LaAu (space group Cmcm), r2SCAN structure, axes a < c < b by GGA-PBEsol → average Fermi velocity 5.28 ×10⁵ m/s